DFT results

According to r2SCAN, perovskite calcium hafnium sulfide has a density-of-states mass of the electrons of 0.67 mₑ, a density-of-states mass of the holes of 0.58 mₑ, an electrons' least distance to the next band, among the states near their edge of 0.00 eV, an electron mass in the lightest direction of 0.46 mₑ, an electron mass in the heaviest direction of 0.66 mₑ and a distance from the electrons' edge to the other spin's of 0.00 eV.

According to r2SCAN+rVV10, rhombohedral Bi2InSe4 (R-3m) has a volume of 27.7 Å³ per atom.